Computed values

formula, system, theory, remark, ionization potential (IP) [eV]
Al2TeSe, "S_{Se} in a sheet, 1 in 12", DFT-LDA, doubtful, 5.52